SnHfS4 (C2/m); rev-vdW-DF2; average volume per atom 23 Å³/atom
Mo2WSiN2 (P4mm); DFT (PBEsol); average volume per atom 12 Å³/atom
FeGa3La4O12 (P-1); HSE06 hybrid DFT; formation energy from the elements -2.8 eV atom⁻¹
W7Nb (P4/mmm), at p = 8 GPa; DFT-LDA; density of states within about 0.2 eV of the Fermi energy 0.381 states/eV per atom
MnSrSb2 (P4/nmm); PBEsol+DMFT; computed bandgap energy 0.0 eV
ZnRu2CrN (P4/mmm); r2SCAN meta-GGA; formation energy from the elements -0.1 eV atom⁻¹
Sc2Y3SiTe5 (C2/m), (010) plane strained biaxially by -0.8%; DFT (PBEsol); average volume per atom 28 Å³/atom
MoNbTe4 (P-3m1), (0001) plane strained biaxially by -1%; r2SCAN+rVV10; average volume per atom 26 Å³/atom
Pd9FeTi2 (P4/mmm), shear strain of +4.5% between the [001] and [100] directions; DFT (PBEsol); average nearest-neighbor distance 2.658 Å; min. Pd–1NN distance 2.642 Å; distance from palladium to the furthest atom in its first coordination sphere 2.824 Å
CsIrF6 (R-3m), +1.5% uniaxial strain along [0001], other dimensions held; HSEsol; maximum local spin moment 1.383 μ_B
Pb4Cd2TeSSe4 (C2), +1.6% biaxial strain in the (100) plane; r2SCAN meta-GGA; strain energy per atom 2.778 meV atom⁻¹; half-trace of the in-plane stress tensor (compression negative) 1.022 GPa
Ti2Ru5 (R-3m); PET-OMAD-S (machine-learned potential); formation energy from the elements 0.0 eV atom⁻¹
In2Si2O7 (indium pyrosilicate) (P2_1/m); HSE06 hybrid DFT; computed bandgap energy 4.2 eV
RuAgNaCl6 (P312); MACE-MPA-0 (machine-learned potential); lowest optical-branch frequency at the BZ center (negative for an imaginary mode) 30.46 cm⁻¹
Co5Ti (F-43m); r2SCAN meta-GGA (remark: doubtful); density of states within about 0.2 eV of the Fermi energy 1.008 states/eV per atom; spin polarization near the Fermi level -57.09 %; maximum local spin moment 1.886 μ_B; local orbital moment on the most magnetic species 0.068 μ_B
NiSrSO6 (P312), (0001) plane strained biaxially by +1%; HSE06 hybrid DFT; (0001) out-of-plane strain -0.722 %